First-principles data

| Formula | Case | Functional | Remark | Result |
|---|---|---|---|---|
| GaN | defect pair of substitutional F on the N site and a vacant Ga site (F_N–Va_Ga), charge +1, Cs symmetry, atom: the defect's F, with 3 Ga as neighbours | PBEsol at r²SCAN's lattice | the ground state's spin is unsure | largest wavenumber from the one-atom partial Hessian (rest of the lattice frozen) 285 1/cm |
| Al-terminated θ-CuAl2(110) / 3 atomic planes of N-terminated rock-salt TiN(111) / Al-terminated θ-CuAl2(110) junction | stacking sequence from the bottom, 7:19:7 surface-cell match, coherency strain at most 1.8%, relative azimuthal rotation of close-packed rows between neighbours 10° then 10° | PBEsol + Landauer transport | the same calculation in r2SCAN missed its lab check on sharp joins of pure metals; an idealized interface; a layer is distorted or partly rebuilt; may not be converged; a lower structure may exist | resistance–area product (RA) 10.6 fΩ m²; mean electron reflectivity 90.8 %; G/A (Landauer) 0.08530 ×10¹⁵ S/m² |
| gaseous Co(EtCp)(OH)⁺ | singlet, cation of: (ethylcyclopentadienyl)(hydroxo)cobalt | ωB97M-V//ωB97X-D3(BJ) | the triplet is spin-contaminated, so the true gap may differ much; a ground state's spin is unsure | singlet–triplet splitting ΔEST (triplet minus singlet, no ZPE) 0.13 eV |
| β-Si3N4(0001):F,NH (6.0 and 6.0 nm⁻²) | Al atom (in C4H10Al; bonded to 2 C, and to 2 F of the surface) of reacted AlEt3 (split into C4H10AlF (with F from the slab, on F) and C2H5 (on Si)), adsorbate coverage of 0.67 per nm² | r²SCAN ΔSCF on r²SCAN+rVV10 geometries | not checked against measurements; other products may be lower | Al 2p3/2 core-level shift relative to Al bonded to 3 C in gas-phase AlEt3 -0.02 eV; initial-state part of the Al 2p3/2 shift (relative to Al bonded to 3 C in gaseous AlEt3) 0.52 eV; final-state (screening) part of the Al 2p3/2 shift (relative to Al bonded to 3 C in gaseous AlEt3) -0.54 eV |
| V_Si near the Al2O3/Si(001) interface | 8.6 Å into the Si from interface 2, the lower (001) face of Si against Al2O3, at a site bonded to 4 Si | HSE06 | one site in one model; this method missed its lab check | a_iso (29Si, atom with the most spin, q = -3) -408.8 MHz |
| HfS2 (P-3m1) with 11.1% of the Hf sites occupied by Ta (1.7×10²¹ cm⁻³) | neutral dopants periodically arranged in the layered bulk, cell fixed to the undoped r2SCAN+rVV10 one, spin-orbit interaction omitted | LAK on r²SCAN+rVV10 geometries | not checked against measurements | εF − εc for the undoped host with a jellium background at matched electron concentration 0.179 eV |
| CH3NH2 adsorbed on Al/Cu-terminated η2-CuAl(001) (axes b < c < a) | - | RPBE//rev-vdW-DF2 | the same calculation in rev-vdW-DF2 missed its lab check | adsorption energy E_ads (negative = bound) -0.79 eV; reaction energy to form it from the gases CH4, NH3 and H2 0.37 eV |
| V_O filled by one H in amorphous Sn-Zn-O, Sn:Zn = 1:1 | H sitting 1.70 Å from the Sn it is bonded to, first O neighbour of H at 2.46 Å, defect in the -1 charge state | r2SCAN | a learned potential made the glass; this method's wavenumbers just missed their lab check | top harmonic frequency among the H vibrations 1951 1/cm; H Bader charge -0.35 e |
| Al(CH2CHCH2)(C2H5)2 adsorbed on Al-terminated Ni2Al3(10-11) | - | detailed balance with unit sticking on rev-vdW-DF2 | this method missed its lab check on binding energies | base-10 logarithm of the desorption rate constant in s⁻¹ at 200 °C -5.6; base-10 logarithm of the desorption rate constant in s⁻¹ at 300 °C -1.3; base-10 logarithm of the desorption rate constant in s⁻¹ at 400 °C 1.7 |
| m-HfO2(010) sandwiched by W(110) electrodes | added Si atom (bonded to 4 O at 1.70 to 1.94 Å; 2.8 Å into the monoclinic HfO2(010) from the electrode's outer plane) at Si on Hf's site (2.8 Å into the monoclinic HfO2(010) from the electrode's outer plane) in a stack | LAK ΔSCF on r²SCAN geometries | atoms' shifts narrowly missed their lab check; one small model of the interface; includes a wider rearrangement of the stack; atoms move off their sites; the oxide's binding energies are probably too high | Si 2p BE (vs. EF, calibrated to one measured line) 102.12 eV |
| W(110)-(2×1)-O (0.5 ML, threefold hollow sites) after adsorption of 21.2 F atoms/nm² | removal of one surface atom as WOF4(g), 1.13 nm² surface cell | rev-vdW-DF2//r²SCAN+rVV10 | not checked against measurements; a rebuilt layer, which a real surface needn't reach; an upper bound | removal energy at the easiest site found, with any ligands taken from the surface 0.36 eV |
| first intermediate (IM1) of the aqueous Si(OH)2F-OSi(OH)3 + HF reaction (Si–O cleavage, SiO2 cluster model) | 2 further explicit waters, etchant at 1 mol/L, associative path; at this point: adduct | B3LYP-D4/C-PCM | - | Si–O distance to the leaving group 1.669 Å |
| aqueous conversion of [TiO(C2H4O2)(OH)2]²⁻ (distorted square pyramidal, singlet, ligand bound by 2 alcohol O) to [TiO(C2H5O2)(OH)3]²⁻ (square pyramidal, singlet, ligand bound by 1 alcohol O, protonated at alcohol O) | balanced by liquid water; ligand, in any protonation state: ethylene glycol | r²SCAN-D4/SMD//B3LYP-D4 with no outer waters | not checked against measurements | change in standard Gibbs free energy at 25 °C 9.8 kJ/mol |
| rearranged form of bare C54-TiSi2(001), after adsorbing 7.7 O per nm² | reaction H2O(g) → O(surface) + H2(g), 1.57 nm² cell | RPBE//r²SCAN+rVV10 | not checked against measurements; a rebuilt layer, which a real surface needn't reach | coverage-averaged reaction energy, 0 → this coverage -1.17 eV |
| indium gallium oxide (amorphous, 1 In per 5 Ga) | Ga atom (bonded to 5 O; 3.87 Å from the defect) at interstitial H (charge -1; as a hydroxyl; nearest metals Ga at 2.4 Å, Ga at 2.7 Å, In at 2.7 Å, Ga at 2.8 Å and In at 3.2 Å) | r2SCAN | such values missed their lab check; a learned potential made the glass; it may ionize in a larger cell; metals trap two of the electrons, and in HSE06 such forms are almost never as stable as charge +1; the sign means little, as η is near 1 | C_Q (e²qQ/h) of ⁷¹Ga 10.4 MHz; electric-field-gradient (EFG) asymmetry η 0.90 |
| clean β-Mo2N(001) slab | ordered monolayer of the amine C8H19N (R-NH2 → RNH2*, R = octyl), molecular coverage 3.69 nm⁻², 2 per periodic cell | rev-vdW-DF2 | not checked against measurements; r2SCAN+rVV10's magnetism here may be an artefact; the uncoated surface has a lower, rebuilt form | ΔE_rxn per molecule (vs uncoated surface + gas, negative if favourable) -1.74 eV; reaction energy per unit area relative to the uncoated surface and gas-phase molecules (negative = favorable) -6.4 eV/nm² |